{"compound": "Mo3VSeTe7", "space_group": "P3m1, #156", "system": "sulfur on the tellurium site (site 6 of 7), 1 out of 21", "method": "r2SCAN+rVV10", "cell parameter a [angstrom]": 3.509, "cell parameter along the c axis [angstrom]": 27.94, "doped-site bond distance d_avg, averaged over the 3 nearest neighbours [angstrom]": 2.353, "volumetric strain based on volume per atom [%]": -0.995}
{"compound": "BaGa2Ge2", "space_group": "P-3m1", "system": "(10-11) surface, 10.0 Å film", "method": "LDA", "remark": "doubtful", "electron work function [eV]": 3.27}
{"compound": "Mg2Rh2Al", "space_group": "P4/mbm, #127", "method": "HSE", "DOS within ~0.4 eV of E_F [states/eV per atom]": 0.201}
{"compound": "Li2BaMg2Si2", "space_group": "R-3m, #166", "system": "(10-10) slab, 6.5 Å thin film", "method": "LDA", "electron work function [eV]": 3.31}
{"compound": "Ta2Co", "space_group": "I4/mcm, #140", "method": "HSE", "DOS within ~0.4 eV of E_F [states/eV per atom]": 0.657}
{"compound": "BeZn5S3Se3", "space_group": "Cm, #8", "method": "r2SCANh", "computed largest gap near E_F [eV]": 2.977, "computed ε(lowest unoccupied) − ε(highest occupied) [eV]": 2.977}
{"compound": "Ti4HF7", "space_group": "P-43m", "method": "GGA-PBEsol", "remark": "doubtful", "CBM effective mass [m_0]": 0.85}
{"compound": "V2Ru", "space_group": "Cmcm, #63", "system": "(001) slab, 8.4 Å thin film", "method": "r²SCAN", "surface energy per unit area [J m⁻²]": 2.96}
{"compound": "ZrCuGa", "space_group": "P-6m2", "system": "neutral Zr vacancy (site 1 of 2), 36-atom cell", "method": "r²SCAN", "DOS within ~0.4 eV of E_F [states/eV per atom]": 0.525}
{"compound": "Hf2ZrNi", "space_group": "P4/mmm, #123", "system": "(110) slab, 4.5 Å thin film", "method": "HSE", "remark": "doubtful: it includes the strain energy of another functional's geometry", "surface energy per unit area [J m⁻²]": 1.58}
{"compound": "ordered Cs0.25Rb0.75F2", "space_group": "Immm, #71", "method": "r2SCAN+SOC", "computed bandgap energy [eV]": 0.00}
{"compound": "Th2S2SeH2", "system": "arsenic on the selenium site in a sheet, 1 out of 4", "method": "rMS-RPBEl", "total spin moment per cell [μB]": 1, "largest local spin magnetic moment μ_spin [μB]": 0.200}
{"compound": "TlHF2", "space_group": "I4/mcm", "method": "LDA", "hole effective mass (harmonic mean over directions) [m_0]": 1.172}
{"compound": "TiWMo2Co12", "space_group": "P-6m2", "system": "Re substituting for Mo, 1 in 6", "method": "OFR2", "remark": "doubtful: it includes the strain energy of another functional's geometry", "ΔE_sub [eV]": 0.08}
{"compound": "Ba3SrFe2O9", "space_group": "P-3m1", "system": "neutral O vacancy (6-fold site), 45-atom cell", "method": "r²SCAN", "remark": "not the ground state", "total spin moment per cell [μB]": 20, "largest local spin magnetic moment μ_spin [μB]": 2.973}
{"compound": "YLuS3", "space_group": "Cmcm, #63", "method": "AM05", "remark": "doubtful: it includes the strain energy of another functional's geometry", "formation energy from the elements [eV atom⁻¹]": -2.10}